Computed values

At the MACE-MPA-0 (machine-learned potential) level, a neutral vanadium vacancy (Vac_V) (site 3 of 3) in V5Ga2C3 (vanadium gallium carbide) [#166] (40 atoms per supercell, pure elements as reference) shows a defect formation energy of 3.37 eV.
At the r2SCAN+SOC level, a neutral Ir-on-Rh antisite in IrRh [Pmmn] (32-atom cell, Ir-rich) (remark: doubtful: it includes the strain energy of another functional's geometry) shows a defect formation energy of -0.04 eV.
According to mBEEF, a neutral Rh vacancy (V_Rh) in Ir7Rh intermetallic [#225] (32-atom simulation cell, Rh-rich chemical potentials) (remark: doubtful: it includes the strain energy of another functional's geometry) has a defect formation energy of 2.24 eV.
At the MS-PBEl level, a neutral Ta vacancy (site 2 of 3) in HfTa5W6 [C2/m] (24-atom cell, from the pure elements) (remark: doubtful: it includes the strain energy of another functional's geometry) shows a defect formation energy of 5.07 eV.
At the r2SCAN+SOC level, a neutral Hf vacancy (V_Hf) (site 1 of 2) in Hf2Nb2TiC5 (hafnium niobium titanium carbide) [#160] (40 atoms per supercell, pure elements as reference) (remark: doubtful: it includes the strain energy of another functional's geometry) shows a defect formation energy of 7.52 eV.
At the DFT (PBEsol) level, a neutral Cu antisite on the Zr site (Cu_Zr) (16-fold site) in ZrCu3 intermetallic [#12] (36-atom simulation cell, Cu-rich chemical potentials) shows a defect formation energy of -0.03 eV.
At the DFT (PBEsol) level, a neutral O vacancy (V_O) in LaTiO3 (lanthanum titanium oxide) [#167] (30 atoms per supercell, pure elements as reference) shows a defect formation energy of 5.76 eV.
According to PBEsol+D3, a neutral P vacancy (V_P) (site 2 of 2) in Al4NP2As [#25] (32 atoms per supercell, pure elements as reference) (remark: doubtful: it includes the strain energy of another functional's geometry) has a defect formation energy of 3.33 eV.
According to r2SCAN meta-GGA, a neutral Al vacancy (V_Al) in Zn3Ga3Al intermetallic [#148] (28 atoms per supercell, pure elements as reference) (remark: doubtful) has a defect formation energy of 0.34 eV.
At the DFT (PBEsol) level, a neutral C interstitial in Ca2Pd3AuSi4 [P-4m2] (30-atom cell, from the pure elements) shows a defect formation energy of 2.00 eV.
According to HSE06 hybrid DFT, a neutral Ge antisite on the Fe site (Ge_Fe) in Mn2FeGe3 (manganese iron germanide) [#65] (36 atoms per supercell, pure elements as reference) (remark: doubtful: it includes the strain energy of another functional's geometry) has a defect formation energy of 2.14 eV.
According to r2SCAN meta-GGA, a neutral Te vacancy (V_Te) (site 3 of 3) in Cu2GeTe3 [#43] (24 atoms per supercell, pure elements as reference) has a defect formation energy of 1.49 eV.
According to HSE06 hybrid DFT, a neutral P vacancy (V_P) (site 1 of 2) in NaYP2S6 [#2] (40 atoms per supercell, pure elements as reference) has a defect formation energy of 3.38 eV.
At the N12 level, a neutral Yb antisite on the Cd site (Yb_Cd) (6-fold site) in C14 Laves phase YbCd2 (36-atom simulation cell, Yb-rich chemical potentials) (remark: doubtful: it includes the strain energy of another functional's geometry) shows a defect formation energy of 0.45 eV.
At the SevenNet-l3i5 (machine-learned potential) level, neutral H at an interstitial site (H_i) in Ta3Nb5As3P5 [#8] (32 atoms per supercell, pure elements as reference) shows a defect formation energy of 0.34 eV.
At the DFT (PBEsol) level, neutral N at an interstitial site (N_i) in RuFeP2 (ruthenium iron phosphide) [#26] (32 atoms per supercell, pure elements as reference) shows a defect formation energy of 2.43 eV.